DFT results

With r²SCAN, we obtain for Ba8InSn2 (C2/m) an abs(m_spin) on In (SOC) of 0.26 μB.

With r2SCAN+U, we obtain for monoclinic BaCoNpO5 (C2/c, no. 15) an abs(m_spin) on Co (SOC) of 2.47 μB, an abs(m_spin) on Np (SOC) of 0.99 μB and a total spin moment M_spin with spin–orbit coupling (SOC) of 3.94 μB per formula unit.

Calculations on tetragonal Ti2TaPd9 (P4/mmm, no. 123) with r²SCAN yield an abs(m_spin) on Ti (SOC) of 0.52 μB.

Calculations on trigonal TlMnAsI6 (P312, no. 149) with r2SCAN+U+rVV10 yield an abs(m_spin) on Mn (SOC) of 4.60 μB.

Calculations on tetragonal HfFeAs (P4/nmm, no. 129) with r²SCAN yield an abs(m_spin) on Fe (SOC) of 2.70 μB.

With r²SCAN, we obtain for La5Sn2As (I4/mcm) an abs(m_spin) on La (SOC) of 0.27 μB and a total spin moment M_spin with spin–orbit coupling (SOC) of 3.06 μB per formula unit.

Calculations on monoclinic CoMo2Sb2O10 (C2/c, no. 15) with r2SCAN+U yield an abs(m_spin) on Co (SOC) of 2.60 μB and a total spin moment M_spin with spin–orbit coupling (SOC) of 3.00 μB per formula unit.

Calculations on WFeIr2 (Pmmm) with r²SCAN yield an abs(m_spin) on W (SOC) of 0.17 μB, an abs(m_spin) on Fe (SOC) of 2.98 μB and a total spin moment M_spin with spin–orbit coupling (SOC) of 2.83 μB per formula unit.

With r²SCAN, we obtain for orthorhombic Ca2PuO4 (Pbam, no. 55) an abs(m_spin) on Pu (SOC) of 3.33 μB.

Calculations on Cs2CuPuBr6 (C2/m) with r2SCAN+rVV10 yield an abs(m_spin) on Pu (SOC) of 4.62 μB and a total spin moment M_spin with spin–orbit coupling (SOC) of 4.86 μB per formula unit.

Calculations on orthorhombic HfCo2SiC (Cmcm, no. 63) with r²SCAN yield an abs(m_spin) on Co (SOC) of 0.65 μB.

With r²SCAN, we obtain for Pb2Cu(AsO4)2 (C2/m) an abs(m_spin) on Cu (SOC) of 0.67 μB.

Calculations on triclinic Eu3AuO6 (P-1, no. 2) with r²SCAN yield an abs(m_spin) on Eu (SOC) of 5.93 μB and a total spin moment M_spin with spin–orbit coupling (SOC) of 17.92 μB per formula unit.

Calculations on monoclinic NaSn2VBr8 (P2/m, no. 10) with r2SCAN+U+rVV10 yield an abs(m_spin) on V (SOC) of 1.86 μB.

Calculations on rhombohedral FrBa2Ni2F9 (R3m, no. 160) with r2SCAN+U yield an abs(m_spin) on Ni (SOC) of 1.73 μB.

With r²SCAN, we obtain for hexagonal SnVSe2 (P63/mmc, no. 194) an abs(m_spin) on V (SOC) of 1.23 μB.

Calculations on orthorhombic V2WGe6 (C222, no. 21) with r²SCAN yield an abs(m_spin) on V (SOC) of 0.82 μB.

With r2SCAN+U, we obtain for trigonal AcAlPuO6 (P312, no. 149) an abs(m_spin) on Pu (SOC) of 1.98 μB and a total spin moment M_spin with spin–orbit coupling (SOC) of 1.92 μB per formula unit.

With r²SCAN, we obtain for trigonal AgMoTeO6 (P-31c, no. 163) an abs(m_spin) on Mo (SOC) of 0.42 μB.

With r²SCAN, we obtain for tetragonal Ti2PtGa (P4/mmm, no. 123) an abs(m_spin) on Ti (SOC) of 0.67 μB.

Calculations on AgNpBr4 (P2/m) with r2SCAN+rVV10 yield an abs(m_spin) on Np (SOC) of 3.61 μB and a total spin moment M_spin with spin–orbit coupling (SOC) of 3.88 μB per formula unit.

With r²SCAN, we obtain for orthorhombic CuMnPtS4 (Imma, no. 74) an abs(m_spin) on Mn (SOC) of 3.66 μB.

Calculations on cubic K2UPuO6 (Fm-3m, no. 225) with r²SCAN yield an abs(m_spin) on Pu (SOC) of 3.33 μB and a total spin moment M_spin with spin–orbit coupling (SOC) of 3.82 μB per formula unit.

Calculations on monoclinic LiTl2MnBr6 (P21/c, no. 14) with r2SCAN+U+rVV10 yield an abs(m_spin) on Mn (SOC) of 4.09 μB and a total spin moment M_spin with spin–orbit coupling (SOC) of 4.02 μB per formula unit.